| Compound | Space group | Functional | Formation energy [eV per atom] |
|---|---|---|---|
| K1 P2 Ta1 | I-42d | LAK | -0.48 |